{"compound": "clean monoclinic ZrO₂(-111) slab", "system": "surface O atom (bonded to 2 Zr, and to Zr of the adsorbate; 0.1 Å above the adsorbate-free surface's top heavy atom) beside intact adsorbed Zr(NMe2)4, 0.75 nm⁻² coverage", "method": "r²SCAN+rVV10", "remark": "at best metastable, as a reacted form is lower", "shortest bond length O-Zr [Å]": 2.07, "longest bond length O-Zr [Å]": 2.18, "bond length O-Zr (to the adsorbate) [Å]": 2.19}